Calculated properties

When Pt5PdCu6 (P2/m) is calculated with DFT-PBEsol, the elastic Debye temperature is 297.8 K.

We ran DFT-PBEsol on Ag3Al7 (C2/m) and found that its elastic Debye temperature is 327.3 K.

We ran DFT-r2SCAN on BeZnCuGaSe4 (I-4) and found that its elastic Debye temperature is 318.1 K.

When ordered Mg0.25Hg0.25Zn0.5Te0.75Se0.25 (P1) is calculated with DFT-HSE06, the elastic Debye temperature is 197.9 K.

When Pb3TeO4I2 (Amm2) is calculated with DFT-PBEsol, the elastic Debye temperature is 203.4 K.

When Cs2KHSe2O8 (C2/m) is calculated with DFT-PBEsol, the elastic Debye temperature is 191.8 K.

We ran DFT-PBEsol on Ta2Mn3Ni (P63/mmc) and found that its elastic Debye temperature is 437.1 K.

We ran PET-OMat-S (machine-learned potential) on Nb2Au12ZnNi (I4/mmm) and found that its elastic Debye temperature is 143.5 K.

We ran PET-OMAD-S (machine-learned potential) on Sr4YPt4 (C2/m) (remark: doubtful: it relaxed to a cell whose proportions differ from the given one's by over 8%) and found that its elastic Debye temperature is 172.7 K.

We ran DFT-PBEsol on Ba2ZnNAs (P21/m) and found that its elastic Debye temperature is 234.9 K.

We ran DFT-PBEsol on CuCd2AlS4 (I-4) and found that its elastic Debye temperature is 288.4 K.

We ran PET-MAD-S 1.6 (machine-learned potential) on In2Al3P3S3 (Pmm2) and found that its elastic Debye temperature is 329.3 K.